Calculated properties

Calculations on Cd4Be3Si3O12Se (P-43n) with r2SCAN meta-GGA yield a 4p-projected electron count per Se site in the occupied bands of 5.1 and an occupied Se 4p band center relative to the valence band maximum of -0.77 eV.
With r2SCAN meta-GGA, we obtain for SnAu2Ag2 (P4/mbm) a 5p-projected electron count per Sn site in the occupied bands of 2.8 and a Sn 5p-band center vs. EF (occupied states) of -3.36 eV.